{"formula": "beta-bismuth oxide", "xc": "r²SCAN", "ΔEf [eV/atom]": -1.27, "experimental value": "Bi2O3 (P21/c): formation enthalpy = -573.9 kJ/mol, or -1.19 eV/atom"}
{"formula": "Cd3ZnTe4", "sg": "P-43m", "xc": "r2SCAN+rVV10", "cell volume per atom [Å^3/atom]": 32.9}
{"formula": "MgBe2Se3", "sg": "Cc", "xc": "r2SCAN+rVV10", "incompressibility [GPa]": 69}
{"formula": "TiTcSn4", "sg": "I422", "xc": "r²SCAN", "magnetic moment per atom [μB/atom]": 0.00}